| Compound | Space group | System | Theory | Remark | Result |
|---|---|---|---|---|---|
| Cu2GeMgTe4 | I-42m | As atom occupying a Te lattice site (AsTe), 5% As-doped | LDA | - | calculated gap between filled and empty levels 0.000 eV |
| NpOS | P4/nmm | - | r²SCAN | doubtful | density of states within about 0.4 eV of the Fermi level 0.799 states/eV per atom; spin polarisation near the Fermi level 99.62 % |
| Ag4Sr(100) surface | I4/mmm | 8.6-Å-thick slab | v2-sregTM | doubtful | density of states within about 0.2 eV of the Fermi level 0.412 states/eV per atom |
| Bi2LaSn | P4/mmm | neutral He interstitial (He(i)), periodic cell with 32 atoms | GGA-PBEsol | - | density of states within about 0.4 eV of the Fermi level 0.596 states/eV per atom |